Mo (Im$\bar{3}$m, cubic), substrate-free layer, 0.45 nm thick, parallel to the (110) plane, 2-layer slab by DFT (r2SCAN) -> Fermi-level DOS per atom 0.917 states/(eV atom)
polar orthorhombic (Pca21) HfO2 with C on 6.25% of the cation sites, stress-free, one quasi-random Hf30C2O64 cell by DFT-PBEsol (remark: not checked against measurements) -> direction-averaged optical permittivity 4.97